DFT results

* reduced-density amorphous InGaZnO4 (ρ = 5.24 g cm⁻³), Zn atom (bonded to 4 O at 1.94 to 2.06 Å) (the lower in coupling of 2 such), defect-free quenched configuration #4: HSE06 on r²SCAN geometries (remark: such values missed their lab check; a learned potential made the glass) QCC C_Q for Zn-67 12.5 MHz